First-principles data

sphalerite (SZn); PBE+D3; energy relative to the P63mc (form 1) phase -2.03 meV per atom